Calculated properties

Calculations on monoclinic P2Se in P21/m with PET-OMat-S+D3(BJ) (machine-learned potential) (remark: without LO-TO splitting) yield a top optical phonon of 459 cm-1.

With DFT-PBEsol, we obtain for orthorhombic Br3ClGeNa2 in Amm2 a volume of 28.3 Å³/atom.

With DFT-HSE06, we obtain for triclinic ordered MgAs0.5P3.5 in P1 a lowest optical phonon at the zone centre (negative if imaginary) of 114.8 cm⁻¹.

With LDA (VWN), we obtain for orthorhombic CuNiRuTa in Pmmm (same cell size and shape as TaRuPtCu) (remark: doubtful) a mean Fermi velocity of 3.448 10⁵ m/s.

Calculations on cubic AsCu6N in Fm-3m with SOGGA11 yield a hole mass (harmonic mean over directions) of 0.300 m_e and a highest zone-centre vibration of the computed cell of 594.0 cm⁻¹.

Calculations on cubic RhScZn4 in F-43m (uniaxial [001] strain of -1.2%) with DFT-PBEsol yield a volume of 14.0 Å³/atom.

Calculations on tetragonal ordered MgS0.2Se0.8 in I4/mmm with DFT-HSE06 yield a volume of 19.8 Å³/atom.

With DFT-PBEsol, we obtain for tetragonal MoTaWZr in P4mm (remark: without LO-TO splitting) a top optical phonon of 228 cm-1.